Simulation summary

Task: estimate the HSE06 hybrid DFT result for Ga₂Se₂Te (I4₁md, tetragonal).
Answer: computed band-gap energy 2.60 eV

Q: What does SCAN give for Sn₂Si₈GeC (Cm, monoclinic) (remark: doubtful: it includes the strain energy of another functional's geometry)?
A: The E_mix (ref. SnSi₄C and SnSi₄Ge, both P3m1) is 17.04 meV atom⁻¹.

Q: What does HSE12s give for 1T-vanadium ditelluride (P3̄m1, trigonal) (ε_biax = -1.5% in the (0001) plane)?
A: The maximum atom-resolved spin moment is 1.958 μB.

Q: What does MACE-MPA-0 (machine-learned potential) give for ZrPtCuAl (F-43m)?
A: The shear modulus (VRH average) is 31.53 GPa, the Young's modulus E in the Hill approximation is 88.59 GPa, the C11 is 175.2 GPa, the C12 is 145.5 GPa, the C44 is 51.90 GPa and the Poisson's ratio (Hill) is 0.405.

Q: What does LAK give for intermetallic AuCu (Pm3̄m, cubic)?
A: The electronic density of states near the Fermi level (within about 0.2 eV) is 0.299 states/eV per atom.

Q: What does r2SCAN meta-GGA give for intermetallic PtZn₂Al (Pmmn, orthorhombic)?
A: The enthalpy of formation is -0.51 eV/atom.

Task: estimate the HSE06 hybrid DFT result for SrCaAuSb (F-43m).
Answer: computed Eg^dir 0.682 eV, harmonic mean of the directional hole effective masses 0.119 mₑ, shear modulus (VRH average) 23.94 GPa, Young's modulus E in the Hill approximation 60.48 GPa, C11 92.72 GPa and C12 17.46 GPa

Task: estimate the GGA-PBEsol result for TiCuAl4 (Cmmm).
Answer: lowest zone-centre optic mode frequency (negative when imaginary) 52.31 cm-1